Simulation summary

- In<sub>2</sub>Sc<sub>3</sub>Al<sub>3</sub>N<sub>8</sub> (Cm): DFT-PBE hole mass (harmonic mean over directions) 0.925 m_e